p(2×2) asymmetric-dimer reconstruction of clean Ge(100), C atom (bonded to H, 2 C and Hf; one of 5 alike) of intact adsorbed HfCp(NMe2)3, adsorption density 0.78 nm⁻²; PBEsol ΔSCF on r²SCAN+rVV10 geometries (remark: its lab check passed, but had no case like this; partly dissociated, with a bond stretched by over 18%; less sure, as electrons probably drifted into a level that the hole pulls down); EB(C 1s) (adsorbate-free surface E_vac = 0, calibrated to one experimental line) 290.11 eV
wurtzite AlN, titanium–silicon defect pair (Ti_Al–Si_Al), charge 0, spin 1, about C1 symmetry, nucleus: Al with 4 N at 1.84 to 1.90 Å, 3.16 Å from the atom with the most spin; HSE06 hybrid DFT (remark: the isotropic part lacks core polarization); ²⁷Al isotropic hyperfine coupling constant 10.6 MHz; b(²⁷Al) = (A∥ − A_iso)/2 0.77 MHz